Calculated properties

RPA@PBEsol//r²SCAN+rVV10 run on SiH4 adsorbed on amorphous SiO2 with 2.1 OSiMe3 and 2.1 OH per nm², coverage 0.69 per nm², intact (remark: not checked against measurements; distant slab atoms move, so it may depend on the cell's size; one small patch, and a learned potential made the glass; the surface is metastable, as it has a lower form) finished: adsorption energy, negative when adsorption is favourable = -0.20 eV
r²SCAN+rVV10 run on Ge(OEt)4 adsorbed on hydroxylated α-Al2O3(0001), with 15.3 bridging OH per nm², coverage 0.73 per nm², intact (remark: not checked against measurements) finished: adsorption energy, negative when adsorption is favourable = -1.16 eV